* N(CH3)2* on Al/Cu-terminated η2-CuAl(001) (b < c < a), 1.23 nm² cell: rev-vdW-DF2 (remark: not checked against measurements; the surface itself rearranges) average formation energy per adsorbate at a coverage of 2.4 nm⁻², relative to gas-phase CH4, NH3 and H2 0.76 eV, average formation energy per adsorbate at a coverage of 3.2 nm⁻², relative to gas-phase CH4, NH3 and H2 0.87 eV, average formation energy per adsorbate at a coverage of 4.1 nm⁻², relative to gas-phase CH4, NH3 and H2 0.98 eV, average formation energy per adsorbate at a coverage of 4.9 nm⁻², relative to gas-phase CH4, NH3 and H2 1.08 eV